According to ωB97M-V//r2SCAN+rVV10, the reaction O-H* + Ta(NMe2)5 → O-Ta(NMe2)4* + HNMe2 (Ta(NMe2)5 = pentakis(dimethylamido)tantalum) at a full inhibitor layer of bis(dimethylamino)dimethylsilane (bound by SiMe2(NMe2)2 + H* → SiC4H12N* + C2H7N; 2.1 per nm²) on OH-terminated amorphous SiO₂ (4.1 OH nm⁻²) (simulation cell cross-section 1.45 nm²) (remark: not checked against measurements; an unconfirmed saddle; one patch of a glass that a learned potential made; the slab has a lower form) has an energy of the transition state with respect to the separated reactants of 0.03 eV, an E_TS − E_IS, with the adsorbed state as initial state (IS) of 0.94 eV and a transition-state energy difference between the inhibited and uninhibited surfaces (inhibited − uninhibited, each at its best site) of 1.18 eV.
At the r2SCAN+rVV10 level, the reaction Si-CH3 + H2O → Si-OH + CH4 of one molecule with one Si-CH3 bond in hydrogenated amorphous silicon carbide (SiC:H) with 42% H (modelled as Si40C44H60) (at one 1.88 Å bond picked for a low transition state, with the attacked Si bonded to 2 C and 2 Si, and the leaving C to 3 H and 1 Si at angles of 108°, 109° and 114° to the bond) (remark: barely checked against measurements; the glass is a bond-switching model; probably about 0.2 eV too low, to judge by coupled cluster on molecules) shows a saddle-point energy (isolated molecule + pristine glass taken as zero) of 1.56 eV and an activation energy relative to the molecule's lowest-energy state next to the bond of 1.75 eV.
At the r2SCAN+rVV10 level, the reaction [C2H3O2]* + Mo(NMe2)4 → NMe2* + [C2H3O2]Mo(NMe2)3* (Mo(NMe2)4 = tetrakis(dimethylamido)molybdenum) at a full inhibitor layer of acetic acid (bound by AcOH → C2H3O2* + ½ H2; 7.4 per nm²) on W (110), bare (simulation cell cross-section 1.48 nm²) (remark: not checked against measurements; from a constrained structure, not a true saddle) shows an energy of the transition state with respect to the separated reactants of 7.86 eV and an E_TS − E_IS, with the adsorbed state as initial state (IS) of 8.41 eV.
According to rev-vdW-DF2//r2SCAN+rVV10, the reaction N-H* + Mo(NtBu)2(NMe2)2 → N-Mo(NtBu)2(NMe2)* + HNMe2 (Mo(NtBu)2(NMe2)2 = bis(tert-butylimido)bis(dimethylamido)molybdenum) at a full inhibitor layer of acetylacetone (enol) (bound by Hacac + NH2* → C5H7O2* + NH3; 3.4 per nm²) on amorphous Si₃N₄ with 4.3 NH₂ and 4.3 NH per 100 Å² of surface (simulation cell cross-section 1.16 nm²) (remark: not checked against measurements; from a constrained structure, not a true saddle; its edge-sharing tetrahedra may be unusually reactive; one patch of a glass that a learned potential made; the slab has a lower form) has an energy of the transition state with respect to the separated reactants of 6.81 eV and a transition-state energy difference between the inhibited and uninhibited surfaces (inhibited − uninhibited, each at its best site) of 7.04 eV.
According to RPBE//r2SCAN+rVV10, the etch step (*Ge)3GeCl + Cl(g) → (*Ge)2GeCl2 + *Ge• (Cl• breaking the Ge-Ge back bond) on Ge(111):Cl with one Cl per top Ge (1.25 nm^2 surface supercell) (remark: r2SCAN+rVV10 missed its lab check on barriers; a barrierless path may exist; a lower path may exist; its electronic state is in doubt; semilocal DFT tends to lower or remove radicals' barriers; the saddle may be that of another motion; without the halogen atom's spin-orbit coupling) has an E_TS − E_separated reactants of -0.10 eV.
At the HSE06-D3(BJ)//r2SCAN+rVV10 level, the reaction Ru(dmpd)2 → C14H21Ru* + H* (by C-H scission; Ru(dmpd)2 = bis(2,4-dimethylpentadienyl)ruthenium) on amorphous WO₃, OH coverage 4.1 nm⁻² (native WOx model) (simulation cell cross-section 1.46 nm²) (remark: r2SCAN+rVV10 missed its lab check on barriers; a higher saddle may lie on the way; an unconfirmed saddle; its electronic state is in doubt; one patch of a glass that a learned potential made) shows an energy of the transition state with respect to the separated reactants of 0.78 eV.
According to rev-vdW-DF2//r2SCAN+rVV10, the reaction [C4H7O]* + MoO2Cl2 → Cl* + [C4H7O]MoO2Cl* at a full inhibitor layer of butanal (bound by butanal → C4H7O* + ½ H2; 5.6 per nm²) on bare TiN(100) slab (simulation cell cross-section 1.78 nm²) (remark: not checked against measurements; the top may be a constrained point on the way into the layer) has an energy of the transition state with respect to the separated reactants of 0.66 eV.
According to rev-vdW-DF2 on r2SCAN+rVV10 geometries, the reaction Si-CH3 + CH3OH → Si-OCH3 + CH4 of one molecule with one Si-CH3 bond in a-SiCN:H with 39 at.% H (modeled as Si₃₆N₂₂C₂₈H₅₄) (1.87 Å bond selected for a low-energy activated complex, first shell of 2 N and 2 C for the attacked Si, 3 H and 1 Si for the leaving C, Si–C–neighbor angles 109°, 110°, 114°) (remark: barely checked against measurements; the glass is a bond-switching model; probably about 0.2 eV too low, to judge by coupled cluster on molecules) has a saddle-point energy (isolated molecule + pristine glass taken as zero) of 1.20 eV and an activation energy relative to the molecule's lowest-energy state next to the bond of 1.53 eV.
At the r2SCAN+rVV10 level, the reaction Si-Si + HF → Si-F + H-Si of one molecule with one Si-Si bond in amorphous Si:H at 10 at.% H concentration (cell composition H₁₂Si₁₀₈) (at one 2.43 Å bond picked for a low product, with the attacked Si bonded to 4 Si, and the leaving Si to 4 Si at angles of 62°, 91° and 119° to the bond) (remark: barely checked against measurements; a learned potential made the glass; other bonds change too; some cells of the glass have a lower form; probably about 0.2 eV too low, to judge by coupled cluster on molecules; the highest of 2 saddles) shows a saddle-point energy (isolated molecule + pristine glass taken as zero) of 0.22 eV.
According to optB88-vdW//r2SCAN+rVV10, the reaction O-H* + Hf(MeCp)2Me(OMe) → O-Hf(MeCp)2(OMe)* + CH4 (Hf(MeCp)2Me(OMe) = methoxo(methyl)bis(methylcyclopentadienyl)hafnium) at a full inhibitor layer of aniline (bound by aniline + OH* → C6H6N* + H2O; 4.2 per nm²) on OH-terminated amorphous HfO₂ (6.7 OH nm⁻²) (simulation cell cross-section 1.19 nm²) (remark: not checked against measurements; a surface atom is drawn up, over an unknown barrier; from a constrained structure, not a true saddle; one patch of a glass that a learned potential made) has an energy of the transition state with respect to the separated reactants of 2.48 eV, an E_TS − E_IS, with the adsorbed state as initial state (IS) of 3.49 eV and a transition-state energy difference between the inhibited and uninhibited surfaces (inhibited − uninhibited, each at its best site) of 3.13 eV.
At the optB88-vdW//r2SCAN+rVV10 level, the reaction MoCl5 → MoCl4* + Cl* at a full inhibitor layer of acetylacetone (enol) (bound by Hacac → C5H7O2* + ½ H2; 3.3 per nm²) on bare Mo(110) (1.54 nm² cell) (remark: not checked against measurements; the top may be a constrained point on the way into the layer) shows an energy of the transition state with respect to the separated reactants of -0.62 eV.
At the r2SCAN+rVV10 level, the reaction Hf(MeCp)2Me(OMe) → C14H19HfO* + H* (by C-H scission; Hf(MeCp)2Me(OMe) = methoxo(methyl)bis(methylcyclopentadienyl)hafnium) at a full inhibitor layer of butylphosphonic acid (bound by BuPO3H2 → PC4H10O3* + ½ H2; 5.7 per nm²) on Ru (0001), bare (simulation cell cross-section 1.57 nm²) (remark: not checked against measurements; a surface atom is drawn up, over an unknown barrier; from a constrained structure, not a true saddle; the reference layer relaxed to a lower form) shows an energy of the transition state with respect to the separated reactants of 7.40 eV, an E_TS − E_IS, with the adsorbed state as initial state (IS) of 8.07 eV and a transition-state energy difference between the inhibited and uninhibited surfaces (inhibited − uninhibited, each at its best site) of 9.73 eV.
At the rev-vdW-DF2//r2SCAN+rVV10 level, the reaction [C5H7O2]* + Ru(dmbd)(CO)3 → [C5H7O2]Ru(dmbd)(CO)2* + CO (Ru(dmbd)(CO)3 = tricarbonyl(2,3-dimethylbutadiene)ruthenium) at a full inhibitor layer of acetylacetone (enol) (bound by Hacac → C5H7O2* + ½ H2; 2.7 per nm²) on Cu (111), bare (simulation cell cross-section 1.48 nm²) (remark: not checked against measurements) shows an energy of the transition state with respect to the separated reactants of 1.53 eV, an E_TS − E_IS, with the adsorbed state as initial state (IS) of 1.99 eV, a final-state energy with products adsorbed, relative to reactants at infinite separation of 1.35 eV and a net reaction energy with reactants and products at infinite separation of 1.48 eV.
At the HSE06-D3(BJ)//r2SCAN+rVV10 level, the reaction O-H* + Hf(NMe2)4 → O-Hf(NMe2)3* + HNMe2 (Hf(NMe2)4 = tetrakis(dimethylamido)hafnium) at a full inhibitor layer of (dimethylamino)trimethylsilane (bound by SiMe3(NMe2) + H* → SiC3H9* + C2H7N; 3.0 per nm²), less one molecule per cell, on hydroxylated m-ZrO₂(-111), bridging OH coverage 4.5 nm⁻² (simulation cell cross-section 1.33 nm²) (remark: not checked against measurements) shows an energy of the transition state with respect to the separated reactants of -0.57 eV, an E_TS − E_IS, with the adsorbed state as initial state (IS) of 0.45 eV, a transition-state energy difference between the inhibited and uninhibited surfaces (inhibited − uninhibited, each at its best site) of 2.13 eV, a final-state energy with products adsorbed, relative to reactants at infinite separation of -1.32 eV and a net reaction energy with reactants and products at infinite separation of -1.47 eV.
According to optB88-vdW//r2SCAN+rVV10, the reaction O-H* + Hf(MeCp)2Me(OMe) → O-Hf(MeCp)2(OMe)* + CH4 (Hf(MeCp)2Me(OMe) = methoxo(methyl)bis(methylcyclopentadienyl)hafnium) on OH-terminated amorphous Ta₂O₅ (4.7 OH nm⁻²) (simulation cell cross-section 1.27 nm²) (remark: r2SCAN+rVV10 missed its lab check on barriers; one patch of a glass that a learned potential made; the slab has a lower form) has an energy of the transition state with respect to the separated reactants of -1.46 eV.
According to rev-vdW-DF2 on r2SCAN+rVV10 geometries, the reaction Si-O + H2O → Si-OH + H-O of one molecule with one Si-O bond in BSG (Si₃₀B₈O₇₂, B:Si = 4:15) (typical-bond average, N = 3) (remark: barely checked against measurements; the glass is a bond-switching model; probably about 0.2 eV too low, to judge by coupled cluster on molecules; at some sites a higher saddle may lie on the way) has a saddle-point energy (isolated molecule + pristine glass taken as zero) of 1.28 eV and an activation energy relative to the molecule's lowest-energy state next to the bond of 1.55 eV.
According to r2SCAN+rVV10, the reaction AsH3(g) → AsH2* + H* (dissociative adsorption; AsH2 goes to the Ge atom and H to the Sn atom) at neighbouring atoms of two dimers in one row (bare Ge and bare Sn) on clean Ge(001)-2x1 (periodic surface cell, 2.56 nm²) (remark: this method missed its lab check on barriers) has an E_TS − E(separated reactants) of -0.23 eV and an activation energy of the reverse reaction of 0.89 eV.
According to rev-vdW-DF2//r2SCAN+rVV10, the reaction Mo(CO)6 → Mo(CO)5* + CO* on Pt (111), bare (simulation cell cross-section 1.07 nm²) (remark: r2SCAN+rVV10 missed its lab check on barriers; its electronic state is in doubt) has an energy of the transition state with respect to the separated reactants of -2.16 eV.
According to r2SCAN+rVV10, the reaction butanal → C4H7O* + H* (by C-H scission) on bare TiSi₂(001) in the C54 phase (simulation cell cross-section 1.57 nm²) (remark: this method missed its lab check on barriers; other bonds change too; the slab has a lower form) has an energy of the transition state with respect to the separated reactants of -1.64 eV.
According to r2SCAN+rVV10, the reaction MoCl5 → MoCl4* + Cl* at a full inhibitor layer of pyrrole (bound by pyrrole + OH* → C4H4N* + H2O; 2.7 per nm²) on amorphous Al2O3 with 7.2 OH per nm² (1.11 nm² cell) (remark: not checked against measurements; one patch of a glass that a learned potential made; the slab has a lower form) has an energy of the transition state with respect to the separated reactants of -0.41 eV, an E_TS − E_IS, with the adsorbed state as initial state (IS) of 1.10 eV, a transition-state energy difference between the inhibited and uninhibited surfaces (inhibited − uninhibited, each at its best site) of 1.35 eV and a final-state energy with products adsorbed, relative to reactants at infinite separation of -0.69 eV.
According to PBE0-D3(BJ) on r2SCAN+rVV10 geometries, the reaction P-O + H2O → P-OH + H-O of one molecule with one P-O bond in borophosphosilicate glass with three B and two P to 14 Si (modelled as Si28B6P4O75) (at one 1.58 Å bond picked for a low product, with the attacked P bonded to 4 O, and the leaving O to 1 P and 1 Si at an angle of 122° to the bond) (remark: barely checked against measurements; the glass is a bond-switching model; other bonds change too; probably about 0.2 eV too low, to judge by coupled cluster on molecules) has a saddle-point energy (isolated molecule + pristine glass taken as zero) of 1.31 eV and an activation energy relative to the molecule's lowest-energy state next to the bond of 1.81 eV.
According to rev-vdW-DF2//r2SCAN+rVV10, the reaction AsH3(g) → AsH2* + H* (dissociative adsorption) at the two atoms of one dimer (bare Ge and bare Ge) on clean Si(001)-2x1 (periodic surface cell, 2.36 nm²) (remark: r2SCAN+rVV10 missed its lab check on barriers) has an E_TS − E(separated reactants) of 0.01 eV and an activation energy of the reverse reaction of 1.56 eV.
According to optB88-vdW//r2SCAN+rVV10, the reaction MoCl5 → MoCl4* + Cl* on disordered RuO2 layer on Ru(0001), with 3.8 OH per nm² (a model of ruthenium's native oxide) (1.57 nm² cell) (remark: r2SCAN+rVV10 missed its lab check on barriers; a lower path may exist; its electronic state is in doubt; one patch of a glass that a learned potential made; other bonds change too) has an energy of the transition state with respect to the separated reactants of -1.99 eV.
According to rev-vdW-DF2//r2SCAN+rVV10, the reaction O-H* + Ru(EtCp)2 → O-Ru(EtCp)* + EtCpH (Ru(EtCp)2 = bis(ethylcyclopentadienyl)ruthenium) at a full inhibitor layer of acetic acid (bound by AcOH + OH* → C2H3O2* + H2O; 4.1 per nm²), less one molecule per cell, on OH-terminated amorphous TiO₂ (4.1 OH nm⁻²) (simulation cell cross-section 1.46 nm²) (remark: not checked against measurements; an unconfirmed saddle; one patch of a glass that a learned potential made) has an energy of the transition state with respect to the separated reactants of 1.08 eV, an E_TS − E_IS, with the adsorbed state as initial state (IS) of 2.08 eV and a transition-state energy difference between the inhibited and uninhibited surfaces (inhibited − uninhibited, each at its best site) of 0.62 eV.
At the optB88-vdW//r2SCAN+rVV10 level, the reaction CoCp2 → C10H9Co* + H* (by C-H scission; CoCp2 = bis(cyclopentadienyl)cobalt) on Co (0001), bare (simulation cell cross-section 0.84 nm²) (remark: r2SCAN+rVV10 missed its lab check on barriers) shows an energy of the transition state with respect to the separated reactants of -1.02 eV.
According to optB88-vdW//r2SCAN+rVV10, the reaction Si-H* + Ru(EtCp)2 → Si-Ru(EtCp)* + EtCpH (Ru(EtCp)2 = bis(ethylcyclopentadienyl)ruthenium) on 4H-SiC(0001), with one H on each top Si atom (0.98 nm² cell) (remark: r2SCAN+rVV10 missed its lab check on barriers; a lower path may exist; on the hexagonally stacked one of this polytype's two terraces; the saddle covers only part of the step; the saddle may be that of another motion) has an energy of the transition state with respect to the separated reactants of 2.34 eV.